The band of the O-H stretch of OH bonded to Si (one mode per cell) at the reacting site after the step O-Ru(C5H5)* + H2O → O-Ru(OH)* + CpH (earlier: RuCp2 binds at O-H and loses Cp as CpH) on Q³ α-cristobalite SiO2(101) surface (4.9 SiOH nm⁻²) (1.6 nm² supercell) was studied in r²SCAN+rVV10 (remark: such values missed their lab check in r2SCAN+rVV10; the product may have lower forms), where its harmonic vibrational wavenumber ν̃ equals 3803 cm⁻¹, its ν_anh (Morse estimate) equals 3617 cm⁻¹ and its harmonic frequency ω of the deuterated analog (D for H) equals 2769 cm⁻¹. Within HSE, As on Ge's site next to Si on Ge's site in diamond-cubic Ge (Fd-3m) (at the measured lattice, charge +1, C3v symmetry, local vibrational mode: the highest of 2, 2-fold degenerate) is found to have a harmonic vibrational frequency (64-site supercell, single k-point) of 396 cm⁻¹. Within rev-vdW-DF2, the band of the antisymmetric Si-N stretch of N bonded to Hf and two Si (one mode per cell) at the reacting site after the step N-H* + HfCl4 → N-HfCl3* + HCl on β-Si3N4(0001) with 6.0 NH2 and 6.0 NH per nm² (1.5 nm² cell) (remark: such values missed their lab check in r2SCAN+rVV10; the product may have lower forms) is found to have a harmonic vibrational wavenumber ν̃ of 1014 cm⁻¹. The band of the symmetric C-H stretch of CH3 bonded to Al (one mode per cell) at the reacting site after the step O-H* + O-AlMe2* → (O)2AlMe* + CH4 (earlier: AlMe3 monomer binds at O-H and loses Me as CH4) on amorphous InGaZnO4 with 6.9 OH per nm² (1.2 nm² cell) was studied in r²SCAN+rVV10 (remark: such values missed their lab check in r2SCAN+rVV10; one small patch, and a learned potential made the glass; noisy force constants; the product may have lower forms), where its harmonic vibrational wavenumber ν̃ equals 3006 cm⁻¹, its ν_anh (Morse estimate) equals 2878 cm⁻¹ and its harmonic frequency ω of the deuterated analog (D for H) equals 2159 cm⁻¹.